Computed values

Calculations on a (101̄0) slab of Ga₃RhY₂ (thickness ≈ 14 Å, indices referred to the ordered cell, In substituted for the outermost Ga) with HSE06 hybrid DFT yield a theoretical band gap of 0.00 eV.

With r2SCAN meta-GGA, we obtain for the (001) VTaB₃ surface [Cmcm, #63] (4.6 Å thick film) a work function of 4.82 eV.

Calculations on a neutral Hf monovacancy (site 1 of 2) in GaHf₄C₂Se [P6̄m2, #187] (32-site supercell) with HSE06 hybrid DFT yield a density of states within about 0.4 eV of the Fermi level of 0.235 states/eV per atom.

Calculations on Ga₂Cu₂LaMg [P3̄m1, #164] with MACE-MPA-0 (machine-learned potential) (remark: without LO-TO splitting) yield a highest zone-center phonon frequency of 231 cm-1.

With HSE06 hybrid DFT, we obtain for a neutral Co-on-Ir antisite (next to 8 Ir and 5 Si) in CoIr₃Si₂ [Pmc2₁, #26] (24 atoms per supercell, pure elements as reference) (remark: doubtful: it includes the strain energy of another functional's geometry) a formation energy of -0.26 eV.

With DFT (PBEsol), we obtain for B substituting for Ge (site 2 of 3) in Ge3Zr2TiO9 [P3] (1 in 9) a substitution energy of 0.70 eV.

With DFT-LDA, we obtain for Mg₃BN₃ [P4/mmm, #123] a theoretical gap between filled and empty levels of 0.035 eV.

Calculations on a neutral Al-on-As antisite (site 5 of 6) in Al₇PAs₆ [R3m, #160] (42 atoms per supercell, pure elements as reference) with r2SCAN meta-GGA yield a formation energy of 4.25 eV.

With TM, we obtain for the (001) Ti₂Ge surface [I4/mmm, #139] (14.3 Å thick film) a work function of 3.68 eV.

With HSEsol, we obtain for VTi₃C₂ [P6₃/mmc, #194] (remark: doubtful: the cells may differ in a second way, such as a distortion that only some of them made, so their differences needn't come from the stated change) a density of states within about 0.4 eV of the Fermi level of 0.506 states/eV per atom.

With DFT (PBEsol), we obtain for the (110) La₂O surface [P4/mmm, #123] (10.2 Å thick film) a work function of 2.49 eV.

Calculations on Al₄Co [I4/mmm, #139] with MGGAC yield a density of states within about 0.4 eV of the Fermi level of 0.362 states/eV per atom.

Calculations on the (001) surface of Hf2Ta3 [C2/m] (14.5 Å film) with r2SCAN meta-GGA yield a surface energy of 2.26 J/m2.

With HSE06 hybrid DFT, we obtain for the (110) MoTaO₄ surface [I4₁md, #109] (9.7 Å thick film) an electron affinity of 5.06 eV.

Calculations on the (110) HfO₂ surface [Pca2₁, #29] (3.6 Å thick film) with DFT-LDA yield a theoretical band gap of 4.14 eV. In the lab, HfO2 (phase not stated) shows a band gap of 6.0 eV (gate dielectric).

Calculations on a neutral Rb-on-Ag antisite in CrAgRb₂Cl₆ [Fm3̄m, #225] (40-site supercell) with DD-r2SCANH yield a theoretical widest gap near the Fermi level of 3.985 eV, a theoretical gap between filled and empty levels of 3.985 eV, a net spin moment of the cell of 12 μB and a largest spin moment on one atom of 3.043 μB.

Calculations on a neutral Sn monovacancy (next to 5 S and 1 Se) in Pt₂Sn₂S₅Se₃ [Pm, #6] (24-site supercell) with HSE06+D3(BJ) yield a theoretical widest gap near the Fermi level of 0.590 eV and a theoretical gap between filled and empty levels of 0.286 eV.

With DFT (PBEsol), we obtain for a neutral Cu-on-Au antisite in Cu₄AuSi [C2/m, #12] (24-site supercell) (remark: doubtful) a density of states within about 0.4 eV of the Fermi level of 0.350 states/eV per atom.

With r2SCAN meta-GGA, we obtain for a neutral Ga monovacancy (site 1 of 4) in Al₂Ga₄P₅As [P3m1, #156] (36 atoms per supercell, pure elements as reference) (remark: doubtful: the cells may be in different spin or electronic states, so their differences needn't come from the stated change) a formation energy of 4.81 eV.

With r2SCAN meta-GGA, we obtain for a Pd-on-Y substitution in B1 YN (site fraction 1/16) (remark: doubtful) a net spin moment of the cell of 1 μB and a largest spin moment on one atom of 0.568 μB.

Calculations on the (100) Th₂NSbO surface [I4̄m2, #119] (6.0 Å thick film) with DFT (PBEsol) yield a work function of 2.64 eV.

With DFT (PBEsol), we obtain for PdRh₂Si₂ [P4/mbm, #127] an elastic constant C33 of 414.0 GPa, an elastic constant C44 of 72.80 GPa, a Poisson's ratio (Hill average) of 0.349, a longitudinal speed of sound in a polycrystal of 6.066 km/s, a transverse speed of sound in a polycrystal of 2.920 km/s and an elastic Debye temperature of 413.4 K.

With PET-OMat-S (machine-learned potential), we obtain for Ni₃Sb₂As₂ [P2₁/c, #14] (remark: without LO-TO splitting) a highest zone-center phonon frequency of 248 cm-1.

With optB88-vdW, we obtain for a Ru-on-Li substitution in ferroelectric TaLiO₃ [R3c, #161] (site fraction 1/8) a theoretical widest gap near the Fermi level of 1.772 eV and a theoretical gap between filled and empty levels of 0.000 eV. In the lab, undoped TaLiO3 (R3c) shows a band gap of 4.7 eV.